Compound	Space group	Method	Result
potassium copper phosphate	No. 61	r2SCAN+U	mean combined spin moment of each Cu atom and the polarization it induces 1 Bohr magnetons
Ca7Sb3O2	I4/mmm	r²SCAN	average interband ε₂ between 800 and 2500 nm 6.5